Simulation summary

isolated Ru adatom on Mo(110) with 25% Al in the top layer
functional: r2SCAN+rVV10
remark: the added element's arrangement is assumed
nearest-neighbour distance to Mo at the saddle point for the most facile hop: 2.21 Å
z_TS − z_top(clean) for the lowest-barrier hop: 1.61 Å
net Bader charge at the saddle point of the lowest-energy hopping path: -0.99 e
magnitude of the Hirshfeld atomic spin population N↑ − N↓ of the adatom at the easiest hop's saddle point: 0.00 μ_B